Calculated properties

Q: What does GFN1-xTB (tight binding) give for orthorhombic Si2Ge3C (space group Imm2) (+1% biaxial strain in the (001) plane) (remark: without LO-TO splitting)?
A: The maximum zone-center phonon frequency (no LO-TO splitting) is 488 1/cm.

Task: estimate the DFT (PBEsol) result for monoclinic Li2YBiTe4 (space group P2/m) (remark: without LO-TO splitting).
Answer: maximum zone-center phonon frequency (no LO-TO splitting) 218 1/cm

Task: estimate the PET-OMat-S (machine-learned potential) result for rhombohedral GaAl2Ge (space group R3m) (remark: without LO-TO splitting).
Answer: maximum zone-center phonon frequency (no LO-TO splitting) 253 1/cm

Q: What does HSE06 hybrid DFT give for monoclinic Ag4AuSn (space group C2) (remark: without LO-TO splitting)?
A: The maximum zone-center phonon frequency (no LO-TO splitting) is 152 1/cm.